{"compound": "Rh", "space_group": "Fm-3m", "system": "solute element Ni at the (111)-oriented free surface, nickel adatom in a threefold fcc hollow of the terrace, coverage of one atom per 8.0 Å of step, on unreconstructed vicinal (332) with terraces of width 12.3 Å and close-packed B steps exposing triangular microfacets", "method": "GGA-PBEsol", "remark": "not checked against measurements; on a coarse k-mesh", "energy relative to the most stable adatom site on the terrace [eV]": 0.03}
{"compound": "Ni", "space_group": "Fm-3m", "system": "solute Au on the (111) surface, unreconstructed, with the A step (close-packed, with a square microfacet), on the vicinal (557) surface with terraces 12.0 Å wide, one Au per 7.3 Å of step, with Au as an adatom on the terrace, in an hcp hollow", "method": "GGA-PBEsol", "remark": "not checked against measurements; on a coarse k-mesh", "energy relative to the most stable adatom site on the terrace [eV]": 0.04}